First-principles data

Calculations on MgFeMnV in #215 with PBEsol+DMFT yield a calculated electronic band gap of 0.00 eV.

Calculations on 4H-ZnS (+1% (11-20) biaxial strain, out-of-plane dimension fixed) with DFT (LDA) yield a calculated electronic band gap of 1.74 eV. In the lab, unstrained ZnS (4H, P63mc) shows a band gap of 3.85 eV.

With DFT-HSE06, we obtain for Li2HgSiS2Se2 in Ama2 a calculated electronic band gap of 2.32 eV.

With mBEEF, we obtain for Y2TiCu6 in P6/mmm a calculated electronic band gap of 0.00 eV.

Calculations on Al3Ru2 in #139 (-1.5% biaxial strain parallel to (001)) with DFT-r2SCAN yield a calculated electronic band gap of 0.00 eV.

With DFT-HSE06, we obtain for ZrCu2Tl2Se4 in #12 (+1% biaxial strain parallel to (001)) a calculated electronic band gap of 1.00 eV.

With DFT-HSE06, we obtain for Ni5In3 in Cmmm a calculated electronic band gap of 0.00 eV.

With DFT-r2SCAN, we obtain for MoW4Nb3 in #123 a calculated electronic band gap of 0.00 eV.

Calculations on MgTeMoO6 in #18 (+2% biaxial strain parallel to (001)) with DFT-HSE06 yield a calculated electronic band gap of 4.24 eV.

Calculations on PdS6Br2 in #2 with r2SCAN+rVV10 yield a calculated electronic band gap of 1.20 eV.

Calculations on Zr4GaSi in I422 (at 1.5 GPa) with HSE12 yield a calculated electronic band gap of 0.00 eV.

Calculations on NiPt4Fe5 in #123 (ε_[001] = +1.5%, uniaxial) with DFT-r2SCAN yield a calculated electronic band gap of 0.00 eV.

Calculations on PtAgSr6 in #148 with DFT-PBEsol yield a calculated electronic band gap of 0.00 eV.

With GLLB-SC, we obtain for AlIn5P6 in #6 (+2.25% (010) biaxial strain, out-of-plane dimension fixed) a calculated electronic band gap of 1.41 eV.

Calculations on TaNb2SiGe5 in #5 (+1.2% biaxial strain parallel to (001)) with DFT-PBEsol yield a calculated electronic band gap of 0.00 eV.

Calculations on ordered SnS0.2Te0.8 in #44 with DFT-HSE06 yield a calculated electronic band gap of 0.37 eV.